Simulation summary

BaBi$_{2}$Zn$_{2}$ in P$\bar{3}$m1 by PET-OMAD-S (machine-learned potential) (remark: without LO-TO splitting) => ω$_{max}$(Γ) 140 cm-1
BiIn$_{2}$S$_{4}$ in Imma, +4.5% strain applied along the [010] axis by HSE06 hybrid DFT (remark: doubtful: the average over energy may be far from the value at the Fermi level itself, and can even change the other way) => DOS near E$_{F}$ (about ±0.4 eV) 0.222 states/eV per atom
AsCsNa$_{2}$ in Fm$\bar{3}$m by MACE-MPA-0 (machine-learned potential) => E$_{form}$ -0.3 eV atom⁻¹
Na$_{2}$Sb$_{2}$Th in P$\bar{3}$m1, [1$\bar{1}$00]–[11$\bar{2}$0] shear strain: +1.5% by r2SCAN+SOC (remark: doubtful) => harmonic average of the effective mass of holes over crystal directions 0.390 m0
GdNSc$_{2}$Zn in P4/mmm, pressurized to 2.5 GPa by DFT (PBEsol) => length of lattice vector a 4.348 angstrom, c lattice constant 4.696 angstrom, mass density 6.109 g/cc, average nearest-neighbor distance 2.389 angstrom, shortest bond length from Sc to its first coordination sphere 2.174 angstrom, first-shell Sc bond distance (max.) 2.174 angstrom
AsGa$_{5}$P$_{2}$Sb$_{2}$ in I$\bar{4}$m2, -1% equibiaxial strain in (001) by DFT (PBEsol) => E(ε) − E(0) 1.794 meV atom⁻¹, mean in-plane stress (negative in compression) -1.121 GPa
As$_{4}$Ba$_{3}$Cu$_{2}$Mg$_{2}$ in P$\bar{3}$m1, -1% strain applied along the [11$\bar{2}$0] axis by PET-OMAD-S (machine-learned potential) => E(ε) − E(0) 0.653 meV atom⁻¹, stress along the uniaxial loading direction (positive for tension) -0.832 GPa
Al$_{2}$Fe$_{2}$Ir$_{2}$MnTi in I$\bar{4}$ by DFT (PBEsol) => mass density 10.70 g/cc, average nearest-neighbor distance 2.522 angstrom, length of lattice vector a 5.874 angstrom, c lattice constant 11.75 angstrom
PtS$_{6}$TiV in Cm, -3% equibiaxial strain in (010) by r2SCAN+rVV10 => magnetic moment per atom 0.1 Bohr magnetons per atom
Mg3LiCu2 in P4/mmm by MN12-SX => calculated band gap 0.0 eV
TaSe5 in Cmcm, +1% biaxial strain in the (100) plane by DFT-LDA => DOS near E$_{F}$ (about ±0.4 eV) 0.354 states/eV per atom
CuAu-ordered In$_{0.5}$Ga$_{0.5}$Sb in P$\bar{4}$m2 by r2SCAN meta-GGA => ΔE relative to R$\bar{3}$m -233.7 meV atom⁻¹
Co$_{5}$IrTi$_{6}$ in Immm by DFT (PBEsol) => atomic volume 13 A^3/atom
Al$_{6}$CuNi$_{3}$ in P3m1 by DFT-LDA (remark: doubtful: it includes the strain energy of another functional's geometry) => E$_{form}$ -0.6 eV atom⁻¹
AuSr$_{4}$Zn$_{3}$ in Pmm2, -2% equibiaxial strain in (001) by r2SCAN meta-GGA (remark: doubtful) => E(ε) − E(0) 3.058 meV atom⁻¹
InO$_{4}$ScZn in R3m, +2% equibiaxial strain in (0001) by DFT (PBEsol) => conduction-band effective mass 0.25 m0
Ba4Pd4Li3AgZn4 in R3m by r2SCAN meta-GGA => calculated band gap 0.0 eV
HNaS in Pmc2$_{1}$ by DFT (PBEsol) => mass density 1.435 g/cc, average nearest-neighbor distance 1.836 angstrom, length of lattice vector a 7.334 angstrom, lattice constant b 4.208 angstrom, c lattice constant 8.410 angstrom, avg. NN distance at the Na site (4 neighbors) 2.794 angstrom; vs experimental value: HNaS (R-3m): density = 1.79 g/cm³ (given as specific gravity)
NaAu3TiTe4 in P-43m by rMS-RPBEl => E$_{form}$ -0.5 eV atom⁻¹
Pt$_{2}$S$_{2}$Se$_{4}$Zr in P3m1 by HSE06+D3(BJ) (remark: doubtful: it includes the strain energy of another functional's geometry) => E$_{form}$ -0.9 eV atom⁻¹
In5PSb4 in I-4, at 3 GPa by PET-OMAD-S (machine-learned potential) => bulk modulus B 59 GPa
Cd$_{4}$S$_{3}$Se$_{3}$Sn$_{2}$ in Cm by DFT (PBEsol) => atomic volume 22 A^3/atom
Ge$_{3}$Pd$_{2}$Sc$_{2}$ in Cmcm by r2SCAN meta-GGA => atomic volume 18 A^3/atom
Rb3SbF6 in R3, +1% biaxial strain in the (0001) plane by DFT (PBEsol) => conduction-band effective mass 2.16 m0